First-principles data

Calculations on the (1 1 0) facet of tetragonal Mg2SSe [I-42d, no. 122] (12.3 Å film) with PBEsol+D3 (remark: doubtful: it includes the strain energy of another functional's geometry) yield a surface energy σ of 0.77 J/m^2.